With hybrid DFT (HSE06), we obtain for the N-vacancy pair (N_P–V_Ga) in gallium phosphide (charge -1, spin 1, about C3v symmetry, nucleus: Ga with 4 P at 2.34 to 2.37 Å, 2.34 Å from the atom with the most spin, mean of 3 alike) (remark: the isotropic part lacks core polarization) a smallest-magnitude principal value of the ⁶⁹Ga hyperfine tensor of -21.5 MHz, a middle principal value of A(⁶⁹Ga) by magnitude of -23.5 MHz and a ⁶⁹Ga A-tensor eigenvalue of largest magnitude of -24.7 MHz.
With hybrid DFT (HSE06), we obtain for Be on Ga's site next to In on Ga's site in β-Ga2O3 (space group C2/m) (charge +1, spin 1, on the Ga site with 4 O at a mean 1.84 Å and the Ga site with 6 O at a mean 2.00 Å, about C1 symmetry, nucleus: Ga with 4 O at 1.82 to 1.93 Å, 3.2 Å from the atom with the most spin) (remark: the isotropic part lacks core polarization) a smallest-magnitude principal value of the ⁶⁹Ga hyperfine tensor of -30.7 MHz, a middle principal value of A(⁶⁹Ga) by magnitude of -31.9 MHz and a ⁶⁹Ga A-tensor eigenvalue of largest magnitude of -33.0 MHz.
Calculations on C on As's site next to a vacancy of As in zinc-blende GaAs (space group F-43m) (charge -1, spin 1/2, about C1 symmetry, nucleus: Ga with 3 As at 2.48 to 2.49 Å, with the most spin) with hybrid DFT (HSE06) (remark: this charge is never the stable one; the isotropic part lacks core polarization) yield a smallest-magnitude principal value of the ⁶⁹Ga hyperfine tensor of 1943 MHz, a middle principal value of A(⁶⁹Ga) by magnitude of 1944 MHz and a ⁶⁹Ga A-tensor eigenvalue of largest magnitude of 2151 MHz.
With hybrid DFT (HSE06), we obtain for Ru incorporated on the Ga sublattice (Ru_Ga) in gallium nitride (charge +2, spin 1/2, about Cs symmetry, nucleus: Ga with 4 N at 1.92 to 2.02 Å, 3.24 Å from the atom with the most spin, mean of 2 alike) (remark: the isotropic part lacks core polarization) a smallest-magnitude principal value of the ⁶⁹Ga hyperfine tensor of 2.48 MHz, a middle principal value of A(⁶⁹Ga) by magnitude of 3.00 MHz and a ⁶⁹Ga A-tensor eigenvalue of largest magnitude of 8.11 MHz.